compound  space group  case  theory  remark  result
isolated neutral Ar–As diatomic system  -  lowest electronic state found, the interaction energy over the bare nuclei's repulsion  scalar-relativistic r²SCAN  not checked against measurements  screening function Φ(R = 3 Å) 7.31e-05; screening function Φ(R = 3.25 Å) 3.23e-05; screening function Φ(R = 3.5 Å) 1.2e-05
a-Si3N4 slab terminated by NH2 (4.3 nm⁻²) and NH (4.3 nm⁻²)  -  reaction N-H* + MoF6 → N-MoF5* + HF, 1.16 nm² cell  HSE06-D3(BJ)//r²SCAN+rVV10  r2SCAN+rVV10 missed its lab check on barriers; a lower path may exist; its edge-sharing tetrahedra may be unusually reactive; one patch of a glass that a learned potential made; the slab has a lower form  surface reaction barrier starting from the adsorbed state 0.60 eV; TS energy relative to separated reactants -0.55 eV
the gas-phase dissociation SnCl2(AsH3)⁺ → SnCl2 + AsH3⁺  -  -  ωB97M-V//ωB97X-D3(BJ)  not checked against measurements  energy of dissociation at 0 K 1.27 eV
clean TiN(100) surface  -  reaction Ru(tmm)(CO)3 → Ru(tmm)(CO)2* + CO* (Ru(tmm)(CO)3 = tricarbonyl(trimethylenemethane)ruthenium) at a full inhibitor layer of 1,2,4-triazole (bound by triazole → C2H2N3* + ½ H2; 5.6 per nm²), 1.78 nm² cell  rev-vdW-DF2//r²SCAN+rVV10  not checked against measurements; from a constrained structure, not a true saddle  TS energy relative to separated reactants 3.83 eV; surface reaction barrier starting from the adsorbed state 4.37 eV; shift of the transition-state energy by the inhibitor, inhibited less uninhibited surface, each at its best site 4.12 eV
gas-phase dissociative electron attachment e⁻ + AsMe2(NHMe) → AsMe(NHMe)⁻ + CH3  -  -  B2GP-PLYP-D3(BJ)//ωB97X-D3(BJ)  not checked against measurements  thermodynamic energy threshold E_thr at 0 K 1.97 eV
pristine Si(001)(2×1)  -  band of the Ge-B stretch of BH2 bonded to two Ge (mixed with the skeletal bend at Ge bonded to B, Ge and two Si; the lower in wavenumber of 2 such; one mode per cell) at the reacting site after the step BH3(g) → BH2* + H* (at the two atoms of one dimer (bare Ge and bare Ge)), 2.4 nm² cell  rev-vdW-DF2  not checked against measurements; the product may have lower forms  integrated IR absorption intensity per cell, polarised along the surface normal 0.0 km/mol
gas-phase reaction Ti(N(CH3)2)3Cp → Ti(CH3NCH2)(N(CH3)2)Cp + HN(CH3)2  -  -  rev-vdW-DF2//PBE0-D3(BJ)  the same calculation in ωB97M-V missed its lab check on main-group barriers; the saddle lies below the separated products  Eyring activation enthalpy at 298 K (single step) 102.7 kJ mol⁻¹
CH3NH2* → CH3* + NH2* on Si-terminated tetragonal WSi2(112)  -  -  harmonic transition-state theory on RPBE//rev-vdW-DF2  -  log₁₀ of the forward rate constant kf (s⁻¹) at 200 °C -3.7; log₁₀ of the forward rate constant kf (s⁻¹) at 300 °C -0.8; log₁₀ of the forward rate constant kf (s⁻¹) at 400 °C 1.2; log10 of the backward rate constant in site⁻¹ s⁻¹ at 300 °C and unit coverages -14.5; log10 of the probability of reaction per surface impingement from the gas at 300 °C -11.7
L10 PdCd  -  r2SCAN structure  HSE06 + Boltzmann transport with a constant relaxation time  the same calculation in r2SCAN missed its lab check on Hall coefficients for a constant mean free path; the mean Hall coefficient's sign depends on the scattering that is assumed  normal Hall coefficient at 295 K (low field along a, negative for n-type conduction) -0.493 ×10⁻¹⁰ m³/C; normal Hall coefficient at 295 K in a weak magnetic field parallel to c (negative for n-type conduction) 0.969 ×10⁻¹⁰ m³/C; orientationally averaged weak-field ordinary Hall coefficient at 295 K -0.006 ×10⁻¹⁰ m³/C
otherwise hydrogen-covered germanium (110) face  -  band of the Si-Si stretch of SiH3 bonded to Si (mixed with the Ge-Si stretch of SiH2 bonded to Ge and Si; one mode per cell) at the reacting site after the step Si2H6(g) → Si2H5* + H* (at two bonded surface atoms (bare Ge and bare Ge)), 1.4 nm² cell  rev-vdW-DF2  not checked against measurements; the product may have lower forms  integrated IR absorption intensity per cell, polarised along the surface normal 1.4 km/mol
the Σ17 (530)[001] symmetric tilt grain boundary in fcc Rh  -  -  DFT (r2SCAN)  this method missed its lab check  grain boundary energy 1.605 J/m2; excess volume per unit area 0.34 Å
(101)-oriented α-cristobalite SiO2 with a single-silanol surface concentration of 4.9 × 10¹⁴ cm⁻²  -  C atom (in C6H16HfN2; bonded to 3 H and N; one of 2 alike) of the adsorbed product of the step O-Hf(NEtMe)3* + H → O-Hf(NEtMe)2* + HNEtMe (earlier: Hf(NEtMe)4 binds at O-H and loses NEtMe as HNEtMe), coverage 0.61 per nm²  HSE06 ΔSCF on r²SCAN+rVV10 geometries  its lab check passed, but had no case like this; the product may have lower forms  C 1s core ionization energy (relative to the vacuum level of the surface with no adsorbate, calibrated using one experimental peak) 290.89 eV
OH-terminated a-WO3 (4.1 OH/nm²) as a model for tungsten native oxide  -  reaction O-H* + Hf(MeCp)2Me2 → O-Hf(MeCp)2Me* + CH4 (Hf(MeCp)2Me2 = dimethylbis(methylcyclopentadienyl)hafnium), 1.46 nm² cell, gas at 10 Pa  transition-state theory on rev-vdW-DF2//r²SCAN+rVV10  this method missed its lab check on sticking probabilities; one patch of a glass that a learned potential made  Arrhenius Ea of the reaction from the adsorbed state at 250 °C 0.18 eV; base-10 logarithm of the unimolecular rate constant from the adsorbed state in s⁻¹ at 250 °C 10.2; log10 of the backward rate constant (s⁻¹) at 250 °C -8.2; log10 γ (γ = reaction probability per collision) at 250 °C -0.5
Ti on W's site in amorphous W4N  -  mean over sites  DFT (r2SCAN)  a learned potential made the glass  q_Bader(Ti) 1.31 e; Bader volume of Ti 9.7 Å3; magnetic moment of Ti 0.0 μ_B; first-neighbour distance of the Ti atom 2.34 Å
diffusion of the pair of substitutional S and a vacancy on Al sites along the Σ5 (310)[001] symmetric tilt grain boundary in L12 Al3Sc  -  -  DFT-PBEsol  not checked against measurements  energy of the defect at the boundary minus that of the same defect in bulk Al3Sc -2.35 eV
MoSi2  I4/mmm, #139  interstitial germanium (Ge_i) diffusion  optB86b-vdW on r²SCAN geometries  not checked against measurements; may not be converged with the cell's size; a lower, disordered structure isn't counted  solution energy at the highest saddle point, relative to bulk Ge 6.47 eV
Ir(cyclo[C(CH2)CHCHCHCH])(cod) adsorbed on Ir(111)  -  cod: 1,5-cyclooctadiene  rev-vdW-DF2  this method missed its lab check  formation energy relative to Ir(s), CH4(g) and H2(g) 11.15 eV
adsorbed H2O2 on β-Ga2O3(010) after fluorination to 2.9 terminal plus 8.7 bridging F per nm²  -  coverage 0.73 per nm², intact  r²SCAN+rVV10  the surface is metastable, as it has a lower form; a bond of the surface opens  surface preparation energy (distortion to the adsorption geometry) 1.17 eV; E_def(adsorbate) 0.23 eV; adsorbate-slab interaction energy, excluding deformation energies -3.01 eV; Ec^nl contribution to E_ads -0.18 eV; change in zero-point energy upon adsorption 0.06 eV; highest-frequency harmonic mode of the adsorbate 3446 cm^-1
bare Ru(0001)  -  reaction iPrOH → OiPr* + H* (by O-H scission; iPrOH = isopropanol), 1.01 nm² cell, gas at 10 Pa  transition-state theory on r²SCAN+rVV10  this method missed its lab check on sticking probabilities; with estimated vibrations  Arrhenius Ea of the reaction from the adsorbed state at 250 °C 0.52 eV; log₁₀ of the Arrhenius prefactor for the surface reaction starting from the adsorbed state, in s⁻¹, at 250 °C 12.7; base-10 logarithm of the unimolecular rate constant from the adsorbed state in s⁻¹ at 250 °C 7.7; log10 of the backward rate constant (s⁻¹) at 250 °C -0.8; log10 γ (γ = reaction probability per collision) at 250 °C -0.1
dissociative ionization of gaseous SnCl3(NSi2H6) into SnCl2(NSi2H6) + Cl⁺ + 2 e⁻ by electron impact  -  -  r²SCAN-D4//ωB97X-D3(BJ)  not checked against measurements  thermodynamic energy threshold E_thr at 0 K 16.55 eV
MgO  -  manganese-on-magnesium substitution (Mn_Mg), in its lowest form at each charge  hybrid DFT (HSE06)  the supercell may bias an open shell's anisotropy; not checked against measurements  strain derivative of the defect formation energy, dE_f/dε, for biaxial tension in the (001) plane, q = +2, EF at the VBM -5 meV/%; ∂E_form/∂ε for [110] uniaxial loading with free lateral relaxation, tensile strain positive, charge +2, Fermi energy at the VBM -2 meV/%
clean Co(0001)  -  bis(ethylcyclopentadienyl)ruthenium adsorbed on a full inhibitor layer of butanal (bound by butanal → C4H7O* + ½ H2; 6.1 per nm²), 1.47 nm² cell  rev-vdW-DF2//r²SCAN+rVV10  not checked against measurements  energy of molecular adsorption, with negative values meaning bound -0.45 eV
C_Ta defect 3.3 Å beneath the Si-terminated (10-12) surface of TaSi2  -  C relaxes off the site  r²SCAN+rVV10 on rescaled rev-vdW-DF2 geometries  the same calculation in rev-vdW-DF2 missed its lab check on pure metals; a host atom moved far off its site  energy cost of replacing one tantalum atom by carbon, relative to gaseous CH4 less 2 H2 and to solid tantalum 5.96 eV
seventh transition state in the aqueous cleavage of the Si-N bond of SiF3-NHSiH3 (a cluster model of silicon nitride) by water (helped by H2PO4⁻)  -  3 further explicit waters, etchant at 1 mol/L, associative path; at this point: H transfer  B3LYP-D4/C-PCM  -  length of the Si–N bond to the leaving group 1.984 Å; imaginary frequency magnitude 567 cm^-1